Computed values

- K2NiF4-type Ca2SiO4 (space group I4/mmm), interstitial O: the study of a defect (r2SCAN, against HSE06's band edges) defect formation energy at mid-gap under the most favorable growth conditions 2.81 eV, interstitial E_f at EF = Eg/2 (elemental chemical potential) 1.71 eV
- B1 CdO, point defect Li_i: the study of a defect (r2SCAN, against HSE06's band edges) defect formation energy at mid-gap under the most favorable growth conditions 0.18 eV, interstitial E_f at EF = Eg/2 (elemental chemical potential) -1.54 eV